First-principles data

Within HSE06 hybrid DFT, AgAuInGaO4 in P2/c is found to have a magnetization M of 0.00 μ_B/atom.
A (0 1 0) slab of AlRh2Nd2 in Cmce was studied in RPBE, where its RPBE E_ads(N2, molecular) equals -0.70 eV.
GaVGe in Fdd2 was studied in r2SCAN meta-GGA, where its average volume per atom equals 14.7 A^3/atom.
Within HSEsol, TiTl4SiO10 in P21/m is found to have an average volume per atom of 11.8 A^3/atom.
Within r2SCAN meta-GGA, a (1 1 0) slab of PtNiMg2 in Fm-3m is found to have a workfunction of 4.12 eV.
Experiment gives Zn3N2 (cubic, Ia-3) a density of 6.22 g/cm³ (298 K). Zn3N2 in Pnma was studied in r2SCAN meta-GGA, where its theoretical density equals 6.82 g/cm^3, its energy above the convex hull of competing phases equals 238 meV atom⁻¹, its E_coh equals 2.59 eV per atom and its DOS(E_F) equals 0.03 per eV per atom.
Th5Pt2In4 in Pbam was studied in r2SCAN meta-GGA, where its incompressibility equals 87 GPa.
Within r2SCAN+rVV10, GeNb7S16 in P-1 is found to have a theoretical density of 4.28 g/cm^3, an energy above the convex hull of competing phases of 68 meV atom⁻¹ and an E_coh of 5.25 eV per atom.